DFT results

Formula; System; Method; Length of the new O-Ga bond in the product [Å]; Length of the new H-N bond in the product [Å]
adsorbate-free GaN(101̄0); "reaction H2O(g) → OH* + H* (dissociative adsorption; OH goes to the Ga atom and H to the N atom) at two bonded surface atoms (bare Ga and bare N), surface cell area 1.32 nm²"; r2SCAN+rVV10; 1.80; 1.02